Simulation summary

transition-state theory on rev-vdW-DF2//r2SCAN+rVV10 predicts that the reaction Si(OH)(OtBu)3 → C12H27O4Si* + H* (by O-H scission; Si(OH)(OtBu)3 = tris(tert-butoxy)(hydroxy)silane) at a full inhibitor layer of butanethiol (bound by BuSH → C4H9S* + ½ H2; 5.7 per nm²) on bare Ru(0001) surface (A = 1.57 nm², P = 10 Pa) (remark: not checked against measurements; a surface atom is drawn up, over an unknown barrier; from a constrained structure, not a true saddle; the final products' energy is unknown; with estimated vibrations) has a log10 of the site-normalised net rate (s⁻¹) at 150 °C, parallel reactions not considered of -84.1, a log10 of the site-normalised net rate (s⁻¹) at 250 °C, parallel reactions not considered of -68.5 and a log10 of the site-normalised net rate (s⁻¹) at 350 °C, parallel reactions not considered of -57.8.